Computed values

amorphous InGaZnO4, In atom (with a share of the trapped electrons; neighbours O at 2.15, 2.18, 2.25 and 2.29 Å; nearest metal In at 2.82 Å; 4.57 Å from the defect) at interstitial H (charge -1; as a hydroxyl; nearest metals In at 2.5 Å, In at 2.5 Å, In at 2.6 Å, Zn at 2.9 Å and Ga at 3.1 Å) / HSE06 ΔSCF on r²SCAN geometries (remark: not checked against measurements; a learned potential made the glass; metals trap two of the electrons, and in HSE06 such forms are almost never as stable as charge +1; includes a lasting rearrangement of the glass; without the cell's charged background, about 0.2 eV higher per unit of positive charge) / In 3d core-level shift (CLS) from the mean In binding energy in the pristine film -0.29 eV
amorphous ternary oxide containing indium and gallium in a mole ratio of 3 to 1, In atom (neighbours O at 2.09, 2.13, 2.17, 2.17 and 2.22 Å; nearest metal In at 3.23 Å; 2.77 Å from the defect) at an O vacancy (charge +2; the missing O was bonded to 3 In; nearest metals In at 2.3 Å, In at 2.4 Å, In at 2.5 Å, In at 2.8 Å and Ga at 3.7 Å) / HSE06 ΔSCF on r²SCAN geometries (remark: not checked against measurements; a learned potential made the glass; without the cell's charged background, about 0.2 eV higher per unit of positive charge) / In 3d core-level shift (CLS) from the mean In binding energy in the pristine film 0.46 eV
a-In₂O₃, In atom (neighbours O at 2.12, 2.13, 2.14, 2.15 and 2.25 Å; nearest metal In at 3.23 Å; 2.0 Å from the defect) at an O vacancy (charge +2; the missing O was bonded to 4 In; nearest metals In at 2.0 Å, In at 2.4 Å, In at 2.5 Å, In at 2.7 Å and In at 3.2 Å) / LAK ΔSCF on r²SCAN geometries (remark: not checked against measurements; a learned potential made the glass; includes a lasting rearrangement of the glass; without the cell's charged background, about 0.2 eV higher per unit of positive charge) / In 3d core-level shift (CLS) from the mean In binding energy in the pristine film 0.55 eV